Simulation summary

SevenNet-l3i5 (machine-learned potential) predicts that Mn_{Zr} (next to 2 Nb and 6 Rh) in Rh5NbZr6 in C2/m (1 in every 12 substituted) has a substitution energy of 0.79 eV. DD-r2SCANH predicts that Cs_{Rb} in CaRbH2F in P4/mmm (1 in every 6 substituted) has a calculated widest gap near the Fermi level of 5.943 eV and a calculated gap between filled and empty levels of 5.943 eV. PBEsol gives Ti_{Mn} in Ga5Mn2 in P4/mbm (1 in every 12 substituted) a density of states within about 0.4 eV of the Fermi level of 0.458 states/eV per atom, a spin polarisation near the Fermi level of -9.76 %, a net spin moment of the cell of 22.76 μB and a largest spin moment on one atom of 2.416 μB. optB88-vdW gives a neutral Sn-on-Ni antisite in NiSn2 in Fm-3m (24-atom cell, Sn-rich) (remark: doubtful) a defect formation energy of 2.03 eV. r2SCAN+SOC gives Ga_{Ge} (site 4 of 6) in ordered Ge0.75Si0.25 in P2_1/m (1 in every 24 substituted) a substitution energy of 0.24 eV. PBEsol gives Ba substituting for Sc in AlB2-type ScB2 in P6/mmm (1 in 8) a density of states within about 0.4 eV of the Fermi level of 0.375 states/eV per atom. HSE06 gives a neutral Nb vacancy (next to 13 Nb and 1 Rh) in Nb8Rh in I4/mmm (27-atom cell, Rh-rich) (remark: doubtful: it includes the strain energy of another functional's geometry) a defect formation energy of 3.08 eV. rev-vdW-DF2 gives a (100)-oriented film of Rh5Nb (≈8 Å thick, Nb → Hf substitution at the outermost Nb sites) a work function of 4.69 eV. HISS gives ordered Cd0.875Hg0.125Se0.875Te0.125 in Cm a calculated widest gap near the Fermi level of 1.335 eV and a calculated gap between filled and empty levels of 1.335 eV. r2SCAN+SOC predicts that the (100) facet of Y3Te2Se in I4/mmm (8.4 Å thick film) has a work function of 3.12 eV. optB88-vdW gives Al_{Sn} in SnPbS2 in R-3m (1 in every 7 substituted) a substitution energy of -0.42 eV. BEEF-vdW predicts that L10 CuAu has a density of states within about 0.4 eV of the Fermi level of 0.288 states/eV per atom.